Simulation summary

crystal, symmetry, system, theory, remark, result
Mg2Al2Te4Se, P-3m1, +1% uniaxial strain along [1-100], ωB97X, -, calculated band gap 5.72 eV
cubic AuCu4Pd, F-43m, -, HSE06, -, volume 13.4 A^3/atom
orthorhombic Pb2SrS3, Immm, in the Ba2SrS3 lattice, HSE06, without LO-TO splitting, highest optical phonon frequency at Γ 178 cm^-1
tetragonal WCo2Cu, I4/mmm, -, HISS, "doubtful: a missing or small moment may come from starting with too little spin, or none; without LO-TO splitting", highest optical phonon frequency at Γ 289 cm^-1
monoclinic VMoS4, Pm, -, optB88-vdW, -, volume 17.8 A^3/atom
orthorhombic TaV3WRu, Imm2, -, r2SCAN, -, average distance from V to its 14 nearest neighbors 2.834 Å
orthorhombic GeTe, -, +1% isotropic strain within the (001) plane, r2SCAN+rVV10, -, maximum distance from Te to its first-shell neighbors 3.276 Å; strain component in the direction normal to (001) -0.365 %
cubic Cs2KAgF6, Fm-3m, -, r2SCAN, "doubtful: the cells may be in different spin or electronic states, so their differences needn't come from the stated change; without LO-TO splitting", highest optical phonon frequency at Γ 449 cm^-1